First-principles data

r²SCAN ΔSCF run on InGaZnO4 (amorphous), O atom (neighbours Zn at 1.94 Å (which has 4 O), In at 2.07 Å (6 O), In at 2.18 Å (6 O), In at 2.34 Å (6 O); 3.59 Å from the defect) at an O vacancy (charge +2; the missing O was bonded to 2 Ga and 1 Zn; nearest metals Zn at 1.9 Å, Ga at 2.1 Å, Ga at 2.7 Å, In at 3.6 Å and Ga at 3.8 Å) (remark: not checked against measurements; a learned potential made the glass; includes a lasting rearrangement of the glass; without the cell's charged background, about 0.2 eV higher per unit of positive charge) finished: O 1s core-level shift (CLS) from the mean O binding energy in the pristine film = -0.61 eV
one-shot HSE06 on r²SCAN+rVV10 orbitals and geometries run on free-standing HfO2 slab (parent phase: monoclinic P21/c, orientation: (101), cation layers: 8), 2 H2O adsorbed on each surface per 41 Å² cell (remark: not checked against measurements; sensitive to the arrangement of H; the k-mesh can miss a band edge) finished: χ (bulk CBM, two-surface average) = 2.08 eV
ωB97M-V//ωB97X-D3(BJ) run on gas-phase dissociative ionization e⁻ + Mg(NH2)(OiPr) → Mg(NH2) + OiPr⁺ (rearranged) + 2 e⁻ (remark: not checked against measurements) finished: 0 K thermochemical limit for the reaction = 9.76 eV
rev-vdW-DF2 run on cyclo-CH2CH2CH2CH2CH2CH2CHCH adsorbed on Ir(111) finished: shortest C–Ir bond length between adsorbate and surface = 2.20 Å, maximum C–C bond distance in the adsorbate = 1.54 Å
r²SCAN run on zinc-blende GeSi (F-43m), As on Ge's site finished: Bader charge of the As atom in charge state +1 = -1.09 e, Bader charge of the As atom in charge state 0 = -0.98 e
RPBE run on interstitial F at the coincidence interface of RuAl(110) with N-terminated TiN(111), one solute atom per 1.64 nm², matched at 13:21 surface cells, rotated by 11.3°, TiN strained by 1.7% and -1.2% (remark: the same calculation in r2SCAN missed its lab check; an idealized interface, with no sites tried inside the TiN; a lower, rearranged form isn't counted) finished: Rice-Wang ΔW_sep per solute, solute retained on the cleaved TiN surface (< 0 embrittling) = -3.36 eV
r²SCAN+rVV10 run on POCl3 adsorbed on α-cristobalite SiO2(101) with 4.9 single silanols per nm², coverage 0.61 per nm², intact finished: q_ads (Bader, net) = 0.03 e, VL shift upon adsorption = -0.55 eV
harmonic transition-state theory on optB88-vdW//rev-vdW-DF2 run on reaction O2* → 2 O* on Ru(0001) precovered with 2.0 tmm per nm², 1.02 nm² cell, tmm: trimethylenemethane (remark: the same calculation in rev-vdW-DF2 missed its lab check on clean surfaces' barriers; no saddle, as the path falls straight to the products) finished: log10 of the reverse rate constant in s⁻¹ at 300 °C, per site at unit coverages = -17.0
HSE06-D3(BJ)//r²SCAN+rVV10 run on Si(100)-(2×1):H with one H per dimer atom, reaction Mo(C6H6)2 → Mo(C6H6)* + C6H6, in-plane cell area 1.18 nm² (remark: r2SCAN+rVV10 missed its lab check on barriers; a lower path may exist; other bonds change too; the saddle covers only part of the step) finished: energy barrier with respect to the adsorbed state = 1.84 eV
ωB97M-V//ωB97X-D3(BJ) run on gaseous Fe(iPr-amd)⁺, cation of: (N,N'-diisopropylacetamidinato)iron finished: multiplicity of the most stable spin state = 5
r²SCAN run on beta-Si3N4 (P63/m), C substituting for N paired with C substituting for Si, N site (3 × Si, 1.73–1.74 Å), q = +3 finished: atoms-in-molecules (AIM) charge of one nitrogen atom 1.9 Å from the defect's center = -1.76 e, atoms-in-molecules (AIM) charge of one nitrogen atom 2.0 Å from the defect's center = -1.79 e, atoms-in-molecules (AIM) charge of one nitrogen atom 2.1 Å from the defect's center = -1.82 e, atoms-in-molecules (AIM) charge of one silicon atom 2.3 Å from the defect's center = 2.94 e, atoms-in-molecules (AIM) charge of one nitrogen atom 2.9 Å from the defect's center = -2.28 e, q_Bader(N) averaged over 3 atoms 3.1 Å from the defect center = -2.31 e
CCSD(T)//ωB97X-D3(BJ) run on dissociative (e,2e) reaction of gas-phase PtOCl2 leading to neutral PtCl2 and the O⁺ ion (remark: not checked against measurements; a ground state's spin is unsure) finished: 0 K thermochemical limit for the reaction = 15.99 eV